monoclinic HfO₂, lead on the hafnium site / r2SCAN / distance from the Pb atom to its nearest neighbour, O (charge 0): 2.11 Å / displacement of the Pb atom from the lattice site (charge 0): 0.05 Å
ZrO₂ in #29, lead on the zirconium site / DD-RSH-CAM (remark: this charge state isn't settled) / distance from the Pb atom to its nearest neighbour, O (charge +2): 2.06 Å / displacement of the Pb atom from the lattice site (charge +2): 0.15 Å / distance from the Pb atom to its nearest neighbour, O (charge 0): 2.07 Å / displacement of the Pb atom from the lattice site (charge 0): 0.05 Å / distance from the Pb atom to its nearest neighbour, O (charge -2): 2.26 Å / displacement of the Pb atom from the lattice site (charge -2): 0.13 Å
GaInZnO₄ in #160, lead on the zinc site / DD-RSH-CAM / distance from the Pb atom to its nearest neighbour, O (charge +2): 2.04 Å / displacement of the Pb atom from the lattice site (charge +2): 0.03 Å / distance from the Pb atom to its nearest neighbour, O (charge +1): 2.15 Å / displacement of the Pb atom from the lattice site (charge +1): 0.04 Å / distance from the Pb atom to its nearest neighbour, O (charge 0): 2.26 Å / displacement of the Pb atom from the lattice site (charge 0): 0.12 Å
ZrHfO₄ in #65, lead on the hafnium site / r2SCAN / distance from the Pb atom to its nearest neighbour, O (charge 0): 2.13 Å / displacement of the Pb atom from the lattice site (charge 0): 0.00 Å
wurtzite ZnO, lead on the zinc site / DD-RSH-CAM / distance from the Pb atom to its nearest neighbour, O (charge +2): 2.02 Å / displacement of the Pb atom from the lattice site (charge +2): 0.03 Å / distance from the Pb atom to its nearest neighbour, O (charge +1): 2.14 Å / displacement of the Pb atom from the lattice site (charge +1): 0.04 Å / distance from the Pb atom to its nearest neighbour, O (charge 0): 2.23 Å / displacement of the Pb atom from the lattice site (charge 0): 0.09 Å
cubic Y₂O₃ in #206, lead on the yttrium site, 8a site, CN = 6 (O), d_avg = 2.28 Å / DD-RSH-CAM / distance from the Pb atom to its nearest neighbour, O (charge +1): 2.18 Å / displacement of the Pb atom from the lattice site (charge +1): 0.00 Å / distance from the Pb atom to its nearest neighbour, O (charge -1): 2.50 Å / displacement of the Pb atom from the lattice site (charge -1): 0.00 Å / distance from the Pb atom to its nearest neighbour, O (charge -2): 2.50 Å / displacement of the Pb atom from the lattice site (charge -2): 0.33 Å
WO3 in P21/c, Pb on W's site / HSE06 (remark: this charge state isn't settled) / distance from the Pb atom to its nearest neighbour, O (charge +2): 2.00 Å / displacement of the Pb atom from the lattice site (charge +2): 0.42 Å / distance from the Pb atom to its nearest neighbour, O (charge -2): 2.04 Å / displacement of the Pb atom from the lattice site (charge -2): 0.08 Å / distance from the Pb atom to its nearest neighbour, O (charge -3): 2.03 Å / displacement of the Pb atom from the lattice site (charge -3): 0.11 Å